DFT results

According to GGA-PBEsol, Hf6VSiC4 (P-6m2) has a formation energy of -0.71 eV/atom.
According to GGA-PBEsol, Ge₅Si (P3̄m1) has a shear modulus (Hill average) of 52.43 GPa, a Young's modulus (Hill average) of 126.9 GPa, an elastic constant C11 of 150.4 GPa, an elastic constant C12 of 39.18 GPa and an elastic constant C13 of 29.49 GPa.